First-principles data

crystal; system; theory; remark; result
a-WO3:OH (4.1 nm⁻², W native-oxide model) after MoOCl4 chemisorption, O-H* + MoOCl4 → O-MoOCl3* + HCl; H2 adsorbed, 1.46 nm² supercell, gas pressure 10 Pa; transition-state theory on HSE06-D3(BJ)//r²SCAN+rVV10; "not checked against measurements; one patch of a glass that a learned potential made; the precursor's own reaction is doubtful; the reference surface relaxed to a lower form"; log10 of the equilibrium fractional coverage by the intact molecule, ignoring reactions (250 °C) -7.3
clean TiN(100) surface; "reaction RuCpEt(CO)2 → Ru(C5H5)Et(CO)* + CO* (RuCpEt(CO)2 = dicarbonyl(cyclopentadienyl)(ethyl)ruthenium) at a full inhibitor layer of butanethiol (bound by BuSH → C4H9S* + ½ H2; 5.6 per nm²), less one molecule per cell,, 1.78 nm² supercell, gas pressure 10 Pa"; transition-state theory on rev-vdW-DF2//r²SCAN+rVV10; "not checked against measurements; a higher saddle may lie on the way; a spectator ligand has slipped on or left its metal; an unconfirmed saddle; its electronic state is in doubt; the inhibitors move aside, over an unknown barrier; the product can fall back, so it assumes a further step that takes 1 s; the reference layer relaxed to a lower form; with estimated vibrations"; "log10 of the net rate per site in s⁻¹, ignoring competing reactions (150 °C) -40.3; log10 of the net rate per site in s⁻¹, ignoring competing reactions (250 °C) -35.8; log10 of the net rate per site in s⁻¹, ignoring competing reactions (350 °C) -32.6"